Simulation summary

The (111) surface plane of titanium monosilicide [Pnma] (outer planes as cut: Si/Si/Ti/Si at depths of 0.0/0.3/1.0/1.1 Å, axes: 6.5 × 3.6 × 5.0 Å) was studied in r2SCAN+rVV10//rev-vdW-DF2 (remark: not checked against measurements), where its vacuum work function equals 4.75 eV.
Within r2SCAN meta-GGA, C on N's site next to C on Si's site in β-Si3N4 [P63/m] (charge -1, Cs symmetry, local vibrational mode: the only one found about its light atoms, shared by the defect's C and C) (remark: further local modes may be missing) is found to have a harmonic vibrational frequency of 1481 1/cm and a wavenumber ν̃ in the harmonic approximation with both defect C atoms labelled with C-13 instead of C-12 of 1425 1/cm.
Within vdW-DF2, CF$_{3}$COOH on O-precovered Mo(110) (half monolayer, threefold hollows, 2×1 periodicity) (coverage 0.89 per nm², reacted: split into C2O2F3 (on Mo) and H (on Mo), 1 O-H bond opened) (remark: not checked against measurements; other products may be lower) is found to have a reactive adsorption energy from the gas (negative if exothermic) of -1.12 eV.
rupture of the silicon–oxygen bond of the low-k organosilicate model compound Si(CH$_{3}$)$_{2}$F-OSiH$_{3}$ by the F⁻ anion in an aqueous medium (extra explicit waters: 3, etchant: 1 M, mechanism: associative) was studied in PBE0-D3(BJ)/SMD//B3LYP-D4 (remark: this method missed its lab check; the change with temperature is unreliable), where its log₁₀(k$_{TST}$/s⁻¹) per bond (80 °C, [etchant] = 1 M) equals 0.1.